First-principles data

Crystal & Space group & System & Method & Remark & Bond length F-F (at the defect) [Å] \\
\hline
cubic calcium fluoride (CaF2) & Fm-3m & vacancy-fluorine pair (Vac_Ca–F_i), charge -1, C3v symmetry & HSE06 at r2SCAN's lattice & the structure may be metastable in r2SCAN & 1.377 \\